DFT results

According to r2SCAN+rVV10, Ga2GeAs2 (R3m) has a density ρ of 5.33 g/cm^3 and a cohesive energy of 3.58 eV per atom.
According to r²SCAN, CuPt-ordered Ga2AsP has a density ρ of 4.74 g/cm^3, a ΔE vs. competing phases of 10 meV/atom and a cohesive energy of 3.46 eV per atom.